Computed values

Calculations on gallium grain-boundary diffusion along the CSL Σ5 (210)[001] symmetric tilt boundary in face-centred cubic aluminum with DFT (r2SCAN) (remark: this method missed its lab check; may depend on the cell's width) yield an activation energy for migration of the Ga interstitial or interstitialcy along [1-20] of 0.76 eV.